Q: What does r²SCAN give for diffusion of interstitial B in tantalum metal (Ta) (Im-3m, No. 229) (path: the lowest for long-range travel)?
A: The diffusion barrier is 1.05 eV.

Q: What does ωB97M-V//ωB97X-D3(BJ) give for the gas-phase dissociation Sb(OEt)2 → Sb(OEt) + OEt (remark: not checked against measurements; a structure keeps a stray imaginary mode)?
A: The bond dissociation energy (BDE) at 0 K is 2.81 eV.